DFT results

SnAl₂Rh₃ [No. 123] / r2SCAN / G 58 GPa / Young's modulus (Y) 158 GPa